Computed values

Formula, System, Theory, Remark, Result
transfer of one acetylacetonate ligand from adsorbed Ru(acac)3 to the Ru(10-15) surface to leave adsorbed Ru(acac)2, acac: acetylacetonate, RPBE//rev-vdW-DF2, "the barrier may be too low, as DFT didn't follow the whole path; the barrier may be far too high, as the path may not begin at the reactant's lowest pose", E_a from the adsorbed reactant 0.97 eV; TS energy vs. gas-phase reactant -0.48 eV
"scandium-doped Hf0.5Zr0.5O2, monoclinic P21/c polymorph, 12.5% cation-site substitution, 3.12% of O sites vacant as compensation", "stress-free, one quasi-random Hf14Zr14Sc4O62 cell", PBEsol, not checked against measurements, relative energy (polar Pca2_1 phase = 0) -48.6 meV per formula unit
Si-doped orthorhombic Pbcn HfO2 with 6.25% of cation sites doped, "clamped to the polar phase's (111) plane at +2% biaxial strain, in its own lowest orientation, one quasi-random Hf30Si2O64 cell", r2SCAN+rVV10, -, volume per cation 35.04 Å3; mean in-plane stress (tensile positive) 1.7 GPa
a-Al2O3 with an areal fluorine density of 7.2×10¹⁴ cm⁻², "ligand transfer F* + HCl → Cl* + HF, which hands Cl to a top Al atom (originally bonded to 2 O and 2 F), 1.11 nm² cell", HSE06-D3(BJ)//r2SCAN+rVV10, "not checked against measurements; one patch of a glass that a learned potential made; the surface is metastable, as it has a lower form", "adsorption energy before reaction (negative if bound) -0.59 eV; reaction energy at infinite separation of both reactants and products 0.12 eV; reaction energy before product desorption, relative to the separated reactants -0.25 eV; desorption energy of the product molecule 0.37 eV"
bare Cu(111), "O atom (in OS; bonded to S, and to Cu of the surface) of reacted SOCl2 (split into OS (on Cu) and 2 × Cl (on Cu)), coverage 1.14 per nm²", RPBE ΔSCF on r2SCAN+rVV10 geometries, other products may be lower, O 1s core-level binding energy relative to E_F (calibrated against one experimental peak) 529.51 eV
"Si0.5Ge0.5(100)-(2×1), with one H on each dimer atom", "band of the antisymmetric C-H stretch of CH3 bonded to N (the lower in wavenumber of 2 such; 9 modes per cell) at the reacting site after the step Si-H* + Hf(NMe2)4 → Si-Hf(NMe2)3* + HNMe2, 1.2 nm² cell", PBEsol, not checked against measurements; one random arrangement of the alloy; the product may have lower forms, IR intensity per cell from the dynamic dipole normal to the surface 100 km/mol
"W(CO)6 adsorbed on hydroxylated anatase TiO2(001), with 4.7 terminal OH per nm²", "coverage 0.78 per nm², intact", ωB97M-V//r2SCAN+rVV10, not checked against measurements; the real surface's reconstruction is left out, "adsorption energy, negative when adsorption is favourable -0.62 eV"
Cu2O(100) with 5.6 bridging OH per nm² (a model of copper's native oxide), "H2 adsorbed on a full inhibitor layer of acetic acid (bound by AcOH + OH* → C2H3O2* + H2O; 5.6 per nm²), 1.43 nm² cell", optB88-vdW//r2SCAN+rVV10, r2SCAN+rVV10 missed its lab check on layers' densities and losses; the reference surface relaxed to a lower form, "molecular E_ads, negative for exothermic adsorption -0.06 eV"